compound  symmetry  system  functional  d$_{min}$(Mo–Mo) at peak stress (neighbor pairs of the unstrained lattice) [Å]  longest Mo–Mo bond length at peak stress (bonds as defined in the unstrained crystal) [Å]
molybdenum  Im$\bar{3}$m, cubic  under [100] uniaxial compressive stress  r2SCAN  2.71  3.27